- bare molybdenum(110), dicarbonyl(methylcyclopentadienyl)(nitrosyl)molybdenum adsorbed on a full inhibitor layer of butanethiol (bound by BuSH → C4H9S* + ½ H2; 5.9 per nm²), less one molecule per cell,, slab cell with a surface area of 1.54 nm²: rev-vdW-DF2//r2SCAN+rVV10 (remark: not checked against measurements; it binds more strongly between the inhibitors) E_ads of the molecule (negative = bound) -0.36 eV
- bare ruthenium(0001), HfCl4 adsorbed on a full inhibitor layer of N,N-dimethylaniline (bound by PhNMe2 → C8H10N* + ½ H2; 1.9 per nm²), slab cell with a surface area of 1.57 nm²: r2SCAN+rVV10 (remark: not checked against measurements) E_ads of the molecule (negative = bound) -0.70 eV
- β-Si3N4(0001) with 6.0 OH and 6.0 NH per nm², carrying the product of O-H* + Ru(tmm)(CO)3 → O-Ru(CO)3(tmm·H)*, H2 adsorbed, 1.50 nm² cell: ωB97M-V//r2SCAN+rVV10 (remark: not checked against measurements; the slab has a lower form) E_ads of the molecule (negative = bound) -0.09 eV
- bare tungsten(110), HfCl4 adsorbed on a full inhibitor layer of butanoic acid (bound by nPrCOOH → C4H7O* + O* + ½ H2; 4.0 per nm²), slab cell with a surface area of 1.48 nm²: r2SCAN+rVV10 (remark: not checked against measurements) E_ads of the molecule (negative = bound) -1.37 eV
- TiN(111), with a full layer of F in the places of the next N, aniline adsorbed, 0.93 nm² cell: RPBE//r2SCAN+rVV10 (remark: not checked against measurements) E_ads of the molecule (negative = bound) 0.34 eV
- methylated a-SiO2 representing SiOCH, with surface densities of 2.8 nm⁻² for Si-CH3 and 1.4 nm⁻² for OH, (tert-butylimido)tris(dimethylamido)tantalum adsorbed on a full inhibitor layer of (dimethylamino)trimethylsilane (bound by SiMe3(NMe2) + H* → SiC3H9* + C2H7N; 0.7 per nm²), slab cell with a surface area of 1.45 nm²: HSE06-D3(BJ)//r2SCAN+rVV10 (remark: not checked against measurements; one patch of a glass that a learned potential made; the slab may have a lower form) E_ads of the molecule (negative = bound) -1.09 eV
- a-WO3 with 4.1 OH/nm² (W native oxide model), tetrakis(ethylmethylamido)hafnium adsorbed, slab cell with a surface area of 1.46 nm²: optB88-vdW//r2SCAN+rVV10 (remark: not checked against measurements; one patch of a glass that a learned potential made) E_ads of the molecule (negative = bound) -2.05 eV
- hydroxylated m-ZrO2(-111) with 4.5 bridging OH/nm², H2O adsorbed on a full inhibitor layer of aniline (bound by aniline + OH* → C6H6N* + H2O; 2.3 per nm²), slab cell with a surface area of 1.33 nm²: ωB97M-V//r2SCAN+rVV10 (remark: r2SCAN+rVV10 missed its lab check on layers' densities and losses) E_ads of the molecule (negative = bound) -0.96 eV
- amorphous HfO2 with 6.7 OH/nm², tricarbonyl(trimethylenemethane)ruthenium adsorbed on a full inhibitor layer of 3-hexyne (bound by hexyne + H* → C6H11*; 2.5 per nm²), less one molecule per cell,, slab cell with a surface area of 1.19 nm²: ωB97M-V//r2SCAN+rVV10 (remark: not checked against measurements; one patch of a glass that a learned potential made) E_ads of the molecule (negative = bound) -0.88 eV
- bare copper(111), dichlorobis(cyclopentadienyl)hafnium adsorbed on a full inhibitor layer of acetic acid (bound by AcOH → C2H3O2* + ½ H2; 6.7 per nm²), slab cell with a surface area of 1.48 nm²: optB88-vdW//r2SCAN+rVV10 (remark: not checked against measurements) E_ads of the molecule (negative = bound) -0.56 eV
- amorphous Al2O3 with 7.2 OH per nm², bis(ethylbenzene)molybdenum adsorbed on a full inhibitor layer of aniline (bound by aniline + OH* → C6H6N* + H2O; 4.5 per nm²), 1.11 nm² cell: rev-vdW-DF2//r2SCAN+rVV10 (remark: not checked against measurements; crowded by its periodic images; one patch of a glass that a learned potential made; the slab has a lower form) E_ads of the molecule (negative = bound) -0.66 eV
- hydroxylated hexagonal La2O3(0001) slab with a surface OH concentration of 10.0 nm⁻², butanethiol adsorbed, slab cell with a surface area of 1.20 nm²: HSE06-D3(BJ)//r2SCAN+rVV10 (remark: not checked against measurements; includes a rearrangement of the surface; the slab has a lower form; the surface has many forms, and lower ones may exist) E_ads of the molecule (negative = bound) -0.98 eV